formula & case & theory & remark & result \\
\hline
amorphous In-Ga-Zn-O (In:Ga:Zn = 1:3:2) & Ga atom (bonded to 5 O; 3.64 Å from the defect) at an O vacancy (charge 0; the missing O was bonded to 3 Ga; nearest metals Ga at 1.4 Å, Ga at 1.6 Å, Ga at 3.3 Å, Zn at 3.3 Å and Zn at 3.3 Å) & r²SCAN & not checked against measurements; a learned potential made the glass; with the core hole its sign may differ & initial-state Ga 1s binding-energy shift (relative to its element's mean in the defect-free film) -0.08 eV; initial-state Ga 1s binding-energy shift (relative to the same atom without the defect) -0.04 eV \\
low-density amorphous InGaZnO$_{4}$ (5.53 g/cm³) & In atom (bonded to 5 O; to 6 O without the defect; 3.33 Å from the defect) at an O vacancy holding one H (charge +1; as H on metal; the missing O was bonded to 2 In and 1 Zn; nearest metals In at 1.9 Å, In at 2.0 Å, In at 3.2 Å, Zn at 3.4 Å and In at 3.4 Å) & LAK on r2SCAN geometries & such values missed their lab check, which had only other elements; a learned potential made the glass; includes a lasting rearrangement of the glass & quadrupole coupling C_Q of ¹¹⁵In -106 MHz \\